crystal & space group & system & theory & remark & energy of formation [eV] \\
\hline
Cs2RuCl2Br4 & I4/mmm & neutral H interstitial, 36-atom cell, from the pure elements & PET-OMat-S (machine-learned potential) & - & 0.3 \\
C4Mo3W & Pmn21 & neutral C vacancy (next to 4 Mo and 2 W), relative to the pure elements, supercell of 32 atoms & HSE06 hybrid DFT & doubtful: it includes the strain energy of another functional's geometry & 2.7 \\
Ni3Pt4Si8Ti & Pm & neutral antisite Ni on the Pt sublattice (site 2 of 4), relative to the pure elements, supercell of 32 atoms & DFT (PBEsol) & - & 0.5 \\
Mg4N8Ta3Ti & R-3m & neutral Mg vacancy (site 1 of 2), relative to the pure elements, supercell of 32 atoms & PET-MAD-S 1.6 (machine-learned potential) & - & 1.9 \\
Pt2S2SeTe & P2/m & neutral S-on-Se antisite, 24-atom cell, from the pure elements & r2SCAN+rVV10 & - & 0.0 \\
Pb3Sn3SeTe5 & P2/m & neutral Sn vacancy (next to 1 Se and 5 Te), 24-atom cell, from the pure elements & DFT (PBEsol) & - & 1.1 \\
TaNb3Al12 & P2/m & neutral Al vacancy (site 2 of 6), 32-atom cell, from the pure elements & MACE-MPA-0 (machine-learned potential) & - & 2.2 \\
AsSc5Te5 & C2/m & neutral Sc vacancy (site 3 of 3), relative to the pure elements, supercell of 33 atoms & DFT-LDA & doubtful: it includes the strain energy of another functional's geometry & 2.3 \\
Hf3GaC2 & P63/mmc & neutral Ga-on-Hf antisite (6-fold site), 36-atom cell, from the pure elements & HSE06 hybrid DFT & doubtful: it includes the strain energy of another functional's geometry & 5.6 \\
CoSn8 & P31m & neutral Sn self-interstitial, 27-atom host supercell, Co-rich regime & HSE06 hybrid DFT & doubtful: it includes the strain energy of another functional's geometry & 0.1 \\
B3V & C2/m & neutral B vacancy (3-fold site), 24-atom host supercell, V-rich regime & DFT (PBEsol) & - & 1.8 \\
LaSc3O6 & R3 & neutral Cu interstitial, 40-atom cell, from the pure elements & DFT (PBEsol) & - & 4.3 \\